DFT results

| compound | space group | functional | volume [Å³/atom] |
|---|---|---|---|
| PtSiGe | Pmn21 | r2SCAN | 16.8 |